Calculations on the gas-phase Hf(CH3)3I···Al(CH3)3 adduct formed prior to ligand exchange to Hf(CH3)4 and Al(CH3)2I (2S+1 = 1) with PBE0-D3(BJ)//ωB97X-D3(BJ) (remark: not checked against measurements) yield an enthalpy at 298 K relative to the separated reactants of -72.5 kJ/mol.
With PW6B95-D3(BJ)//ωB97X-D3(BJ), we obtain for the reactant complex of the gas-phase protolysis Zr(N(CH3)2)4 + CH3OH → Zr(N(CH3)2)3(CH3O) + HN(CH3)2 (2S+1 = 1) (remark: not checked against measurements) an enthalpy at 298 K relative to the separated reactants of -40.1 kJ/mol.
Calculations on the reactant complex of the gas-phase abstraction Cu(Me-amd) + H → Cu(CH3NC(CH3)NCH2) + H2 (doublet; Me-amd: N,N'-dimethylacetamidinate) with ωB97M-V//ωB97X-D3(BJ) (remark: not checked against measurements) yield an enthalpy at 298 K relative to the separated reactants of -182.3 kJ/mol.
With ωB97M-V//ωB97X-D3(BJ), we obtain for an intermediate of the gas-phase reaction MoO2Br2 + Si(OH)3(Si(OH)3) → MoO2(Si(OH)3)Br + SiBr(OH)3 (singlet, whose only reacting bonds are the old Si-Si and the new Si-Br, off the path; second reactant: a molecular model of an oxygen vacancy, which is an Si-Si bond; surface modeled: silica) (remark: not checked against measurements) an enthalpy at 298 K relative to the separated reactants of -35.6 kJ/mol.
With PBE0-D3(BJ)//ωB97X-D3(BJ), we obtain for the gas-phase BBr(CH3)2···Al(CH3)3 adduct formed prior to ligand exchange to B(CH3)3 and Al(CH3)2Br (2S+1 = 1) (remark: not checked against measurements) an enthalpy at 298 K relative to the separated reactants of -31.5 kJ/mol.
With ωB97M-V//ωB97X-D3(BJ), we obtain for the GeH(CH3)3···AlH(CH3)2 product complex formed by gas-phase ligand exchange between GeH2(CH3)2 and Al(CH3)3 (2S+1 = 1) (remark: not checked against measurements) an enthalpy at 298 K relative to the separated reactants of -19.1 kJ/mol.
Calculations on the gas-phase TaH3Br2···SiH4 adduct formed prior to ligand exchange to TaH4Br and SiH3Br (2S+1 = 1) with PBE0-D3(BJ)//ωB97X-D3(BJ) (remark: not checked against measurements) yield an enthalpy at 298 K relative to the separated reactants of -37.5 kJ/mol.
With PBE0-D3(BJ)//ωB97X-D3(BJ), we obtain for the TaF5···CH3CH2OH precursor complex on the gas-phase protolysis pathway to Ta(CH3CH2O)F4 + HF (2S+1 = 1) (remark: not checked against measurements) an enthalpy at 298 K relative to the separated reactants of -103.3 kJ/mol.
With PW6B95-D3(BJ)//ωB97X-D3(BJ), we obtain for the product adduct Sc(N(CH3)2)2Br···HN(CH3)2 of the gas-phase protolysis of Sc(N(CH3)2)3 by HBr (2S+1 = 1) (remark: not checked against measurements) an enthalpy at 298 K relative to the separated reactants of -264.2 kJ/mol.
Calculations on the W(CH3)2Cl3···Al(CH3)2Cl product complex formed by gas-phase ligand exchange between W(CH3)Cl4 and Al(CH3)3 (spin multiplicity 2) with r²SCAN-D4//ωB97X-D3(BJ) (remark: not checked against measurements; strong spin-orbit coupling is left out) yield an enthalpy at 298 K relative to the separated reactants of -119.9 kJ/mol.
With r²SCAN-D4//ωB97X-D3(BJ), we obtain for the Pt(CH3)3F3···Al(CH3)2F product complex formed by gas-phase ligand exchange between Pt(CH3)2F4 and Al(CH3)3 (2S+1 = 1) (remark: not checked against measurements) an enthalpy at 298 K relative to the separated reactants of -377.6 kJ/mol.
With PW6B95-D3(BJ)//ωB97X-D3(BJ), we obtain for an intermediate of the gas-phase ligand exchange Ir(cod)Cp + AlH3 → IrH(cod) + AlH2Cp (singlet, with both the old and the new bonds; cod: 1,5-cyclooctadiene) (remark: not checked against measurements) an enthalpy at 298 K relative to the separated reactants of -63.5 kJ/mol.
Calculations on the reactant complex of the gas-phase ligand exchange ScCp2Cl + AlH3 → ScHCpCl + AlH2Cp (2S+1 = 1) with r²SCAN-D4//ωB97X-D3(BJ) (remark: not checked against measurements) yield an enthalpy at 298 K relative to the separated reactants of -161.9 kJ/mol.
With PBE0-D3(BJ)//ωB97X-D3(BJ) (ωB97X-V for some structures), we obtain for the product complex of the gas-phase abstraction Ni(acac)2 + NH2 → Ni(CH3C(O)CHC(CH2)O)(acac) + NH3 (quartet; acac: acetylacetonate) (remark: not checked against measurements; a ground state's spin is unsure) an enthalpy at 298 K relative to the separated reactants of -124.0 kJ/mol.
Calculations on the product complex of the gas-phase ligand exchange V(N(CH3)2)4 + AlH3 → VH(N(CH3)2)3 + AlH2(N(CH3)2) (doublet) with PW6B95-D3(BJ)//ωB97X-D3(BJ) (remark: not checked against measurements) yield an enthalpy at 298 K relative to the separated reactants of -140.3 kJ/mol.
Calculations on the reactant complex of the gas-phase protolysis Hf(N(CH3)2)3Cp + N2H4 → Hf(N(CH3)2)2(NH2NH)Cp + HN(CH3)2 (singlet) with ωB97M-V//ωB97X-D3(BJ) (remark: not checked against measurements) yield an enthalpy at 298 K relative to the separated reactants of -43.4 kJ/mol.
Calculations on the product complex of the gas-phase protolysis Ru(EtCp)(dmpd) + HI → Ru(dmpd)I + EtCpH (singlet; EtCpH: 1-ethylcyclopentadiene, dmpd: 2,4-dimethylpentadienyl) with PW6B95-D3(BJ)//ωB97X-D3(BJ) (remark: not checked against measurements) yield an enthalpy at 298 K relative to the separated reactants of -20.3 kJ/mol.
With r²SCAN-D4//ωB97X-D3(BJ), we obtain for the GaClF2···SiF(CH3)3 product complex formed by gas-phase ligand exchange between GaF3 and SiCl(CH3)3 (2S+1 = 1) (remark: not checked against measurements) an enthalpy at 298 K relative to the separated reactants of -157.6 kJ/mol.
With r²SCAN-D4//ωB97X-D3(BJ), we obtain for an intermediate formed when RhCl3 undergoes gas-phase ligand exchange with BBr3 to yield RhBrCl2 and BBr2Cl (singlet, with both the reactant and the product bonds) (remark: not checked against measurements; a ground state's spin is unsure) an enthalpy at 298 K relative to the separated reactants of -101.6 kJ/mol.
With PW6B95-D3(BJ)//ωB97X-D3(BJ), we obtain for an intermediate of the gas-phase ligand exchange Ni(Me-amd)2 + AlH3 → NiH(Me-amd) + AlH2(Me-amd) (singlet, with both the old and the new bonds; Me-amd: N,N'-dimethylacetamidinate) (remark: not checked against measurements; spin-contaminated) an enthalpy at 298 K relative to the separated reactants of -215.2 kJ/mol.
With PBE0-D3(BJ)//ωB97X-D3(BJ), we obtain for the product complex of the gas-phase ligand exchange ZrCl4 + In(CH3)3 → Zr(CH3)Cl3 + In(CH3)2Cl (singlet) (remark: not checked against measurements) an enthalpy at 298 K relative to the separated reactants of -69.5 kJ/mol.
Calculations on the reactant complex of the gas-phase oxidative addition Ru(Me-amd)2(CO) + SiH2Cl2 → Ru(Me-amd)2(SiH2Cl)Cl(CO) (singlet; Me-amd: N,N'-dimethylacetamidinate) with PW6B95-D3(BJ)//ωB97X-D3(BJ) (remark: not checked against measurements) yield an enthalpy at 298 K relative to the separated reactants of -129.9 kJ/mol.
Calculations on the reactant complex of the gas-phase abstraction Cu(acac)2 + Cl → Cu(CH3C(O)CHC(CH2)O)(acac) + HCl (triplet; acac: acetylacetonate) with PBE0-D3(BJ)//ωB97X-D3(BJ) (remark: not checked against measurements) yield an enthalpy at 298 K relative to the separated reactants of -93.9 kJ/mol.
Calculations on the product complex of the gas-phase ligand exchange MoHCl4 + AlH3 → MoH2Cl3 + AlH2Cl (doublet) with PW6B95-D3(BJ)//ωB97X-D3(BJ) (ωB97X-V for some structures) (remark: not checked against measurements) yield an enthalpy at 298 K relative to the separated reactants of -247.6 kJ/mol.